Calculations on a freestanding ZrO2 membrane with (112) faces and 8 cation layers, derived from the tetragonal P42/nmc polymorph (indexed on a 3.6 × 3.6 × 5.2 Å cell, at -1.5% biaxial strain, bare) with r²SCAN+rVV10 (remark: not checked against measurements; the k-mesh can miss a band edge) yield an electron affinity (from the bulk band edge, mean of both faces) of 2.51 eV.